bare W(110) vs. amorphous Si3N4, NH2 and NH densities 4.3 and 4.3 nm⁻², initial uptake of MoCl5 after the inhibitor acetylacetone (enol) (100 Pa; a layer with a one-molecule gap in each cell wherever it stays), 10 Pa precursor partial pressure
functional: transition-state theory on rev-vdW-DF2//r²SCAN+rVV10 (no better than guessing on published processes)
remark: this method missed its lab check on sticking probabilities; first steps on ideal surfaces, not a film's selectivity; one patch of a glass that a learned potential made; the limits are for a further step that takes 1 s or no time; the slab has a lower form; this approach missed its lab check on selectivity; uptake on Si3N4 may be too high; uptake on W(110) may be too high
lower bound on log10 of the ratio of uptake rates, W(110) to Si3N4, at 550 °C: 0.4
upper limit of the log10 uptake-rate ratio W(110)/Si3N4 at 550 °C: 1.4